{"formula": "CuFeO(PO4)", "sg": "Pnma", "xc": "r²SCAN+U", "shear modulus [GPa]": 58, "Young's modulus [GPa]": 153}
{"formula": "Na2TaNbO4", "sg": "P-6m2", "xc": "HSE06", "theoretical band gap [eV]": 2.17}